Simulation summary

The (100) facet of BaFe2P2O8 (space group No. 2) (4.0 Å thick film) was studied in DFT (PBE), where its surface energy equals 0.42 J/m². Within DFT (PBE), the (001) facet of Pd4Se (space group No. 114) (8.5 Å thick film) (remark: doubtful: it includes the strain energy of another functional's geometry) is found to have a surface energy of 1.06 J/m². Within SevenNet-l3i5 (machine-learned potential), the (11-20) surface of FeCo (space group P-6m2) (6.1 Å film) is found to have a surface energy of 3.38 J/m². The (0001) facet of Mn3Pt (space group No. 194) (7.9 Å thick film) was studied in DFT (r2SCAN) (remark: doubtful), where its surface energy equals 2.74 J/m². The (001) facet of marcasite FeTe2 (space group No. 58) (7.8 Å thick film) was studied in DFT (PBE) (remark: doubtful), where its surface energy equals 0.93 J/m². Within DFT (PBE), the (111) facet of AgCo3 (space group No. 221) (4.3 Å thick film) is found to have a surface energy of 1.32 J/m². The (110) facet of MgAg2La (space group No. 225) (5.0 Å thick film) was studied in PET-MAD-S 1.6 (machine-learned potential), where its surface energy equals 0.80 J/m². The (110) facet of c-BP (6.4 Å thick film) was studied in DFT (PBEsol) (remark: doubtful: it includes the strain energy of another functional's geometry), where its surface energy equals 2.16 J/m². The (110) facet of zircon-type LuVO4 (9.9 Å thick film) was studied in PET-OMat-S (machine-learned potential), where its surface energy equals 0.76 J/m². The (11-20) facet of Ga3PAsSb (space group No. 156) (6.2 Å thick film) was studied in MS2 (remark: doubtful: it includes the strain energy of another functional's geometry), where its surface energy equals 0.67 J/m². Within WC, the (11-20) facet of TiNb3C2N2 (space group No. 187) (6.1 Å thick film) (remark: doubtful: it includes the strain energy of another functional's geometry) is found to have a surface energy of 3.23 J/m². Within PET-MAD-S 1.6 (machine-learned potential), the (001) facet of rutile MgF2 (6.2 Å thick film) is found to have a surface energy of 1.10 J/m².